First-principles data

MACE-MPA-0+D3(BJ) (machine-learned potential) run on LiSbSe2 in P4/nmm, no. 129 (remark: doubtful: the cell is unstable against strain in DFT) finished: elastic modulus C11 = 83.37 GPa, elastic modulus C12 = 49.93 GPa, elastic modulus C13 = 13.46 GPa, elastic modulus C33 = 59.35 GPa, elastic modulus C44 = -15.48 GPa